| Formula | Space group | Case | Theory | Remark | Result |
|---|---|---|---|---|---|
| Ga1 La1 Rh1 | P4/nmm | - | DFT-HSE06 | - | DOS near E_F (about ±0.4 eV) 0.569 states/eV per atom |
| V2Pd | Fd-3m | neutral V-on-Pd antisite, 24-atom cell | DFT-r2SCAN | - | avg. 1NN radial relaxation around the defect (+ outward, − inward) -0.014 Å; maximum host-atom displacement 0.027 Å |
| NbAuSe2 | P63/mmc | (10-10) surface, 8.9 Å film | DFT-r2SCAN | - | calculated VBM–CBM gap 0.00 eV |
| beta-Ga2Se3 | - | bismuth incorporated on the selenium sublattice (Bi_Se) (site 2 of 3), 1 of 30 replaced | DFT (LDA) | doubtful: it includes the strain energy of another functional's geometry | energy of substitution 1.76 eV |
| Nb1 P2(110) surface | C2/m | film thickness 12.0 Å | vdW-DF3-opt2 | - | workfunction 5.24 eV |
| Ir1 Sc2 | Fd-3m | cobalt incorporated on the iridium sublattice (Co_Ir), 1 of 8 replaced | vdW-DF-cx | - | DOS near E_F (about ±0.4 eV) 0.831 states/eV per atom |
| Al3 Co2 Si1 | Fd-3m | - | DFT-HSE06 | - | DOS near E_F (about ±0.4 eV) 0.246 states/eV per atom; G_H 108.9 GPa; polycrystalline Young's modulus (Hill) 268.8 GPa; elastic stiffness c11 319.9 GPa; elastic stiffness c12 93.18 GPa; elastic stiffness c44 106.0 GPa |
| antiperovskite Cr3PtN | - | - | PBEsol+DMFT | not the ground state | long-time d-shell moment in the paramagnet (maximum over sites) 0.794 μ_B; highest instantaneous on-site magnetic moment of the d electrons 2.195 μ_B |
| In7P5As2 | I-4m2 | Ge substituting for In (site 2 of 4), 1 in 14 | DFT-r2SCAN | - | calculated maximum gap around the Fermi energy 0.490 eV; calculated highest occupied to lowest unoccupied eigenvalue gap 0.000 eV |
| IrSn | P-3m1 | Fe substituting for Sn, 1 in 18 | DFT-r2SCAN | - | DOS near E_F (about ±0.4 eV) 0.438 states/eV per atom; near-E_F spin polarization -3.99 %; highest spin moment of any atom 3.514 μ_B |
| Na5HCl4 | C2/m | - | DFT-PBEsol | doubtful | hole conductivity effective mass (directional harmonic mean) 4.388 m0 |
| CsSnBiI4Br2 | Cc | - | DFT-PBEsol | - | average volume per atom 46.9 Å^3/atom |
| Ge11 Sn1 | P31m | neutral germanium vacancy (V_Ge) (site 5 of 5), 36-site supercell, μ_Ge at the Ge-rich limit | DFT-PBEsol | - | energy of formation 2.19 eV |
| Mo4 Nb2 W1 | Fmm2 | - | DFT-HSE06 | - | DOS near E_F (about ±0.2 eV) 0.423 states/eV per atom |
| Ba1 In4 Sb2 | C2/m | neutral antimony self-interstitial (Sb_i), supercell size: 28 atoms | DFT-PBEsol | doubtful: the result may have an error that comes from the set-up or the analysis | maximum host-atom displacement 2.796 Å |
| PbF3 | Fm-3m | (001) surface, 9.0 Å film | DFT-HSE06 | - | CBM depth below vacuum 5.16 eV |